Simulation summary

formula, system, theory, remark, electric quadrupole coupling constant C_Q of the O-17 nucleus [MHz], electric field gradient asymmetry parameter
amorphous InGaZnO4 (cooled at 3 K/ps), "O atom (bonded to 1 In, 1 Ga and 1 Zn; 2.64 Å from the defect) at interstitial H (charge -1; as a hydroxyl; nearest metals Zn at 2.5 Å, In at 2.5 Å, Zn at 2.5 Å, In at 2.6 Å and Zn at 2.6 Å)", DFT (r2SCAN), "such values missed their lab check; a learned potential made the glass; it may ionize in a larger cell; metals trap two of the electrons, and in HSE06 such forms are almost never as stable as charge +1; includes a lasting rearrangement of the glass", 5.05, 0.23